Within r²SCAN+rVV10, P substituting for S (site 5 of 7) in Cd5Zn3S7Se (space group P3m1) (1 in 21) is found to have a substitution energy of 2.60 eV.